Q: What does r²SCAN give for diffusion of the Ti self-interstitial along the coincidence interface of C54 TiSi2(001) with Si-terminated 3C-SiC(111) (coincidence cell of 3:7 surface cells, in-plane misorientation 10.7°, SiC slab strained by 1.6% and 1%, a axis shortest and c axis longest) (remark: this method missed its lab check; an idealized interface; may depend on the cell's width; the defect's lowest form includes an antisite, and might come apart; a path might leave an antisite behind; not relaxed in its magnetic state)?
A: The migration barrier (along [110]) is 2.34 eV, the migration barrier (in the plane, perpendicular to [110]) is 2.34 eV, the migration barrier in the easiest direction minus the bulk's is 1.26 eV and the migration barrier in the easiest direction minus the bulk's, plus the segregation energy is -0.89 eV.

Task: estimate the HSE06//r2SCAN+rVV10 result for α-cristobalite SiO2(101) with 4.9 F per nm², after adsorbing 1.2 HF per nm² (1.63 nm² cell) (remark: a rebuilt layer, which a real surface needn't reach).
Answer: highest occupied level of the slab's upper half (relative to vacuum) -8.91 eV and lowest unoccupied level of the slab's upper half (relative to vacuum) -1.85 eV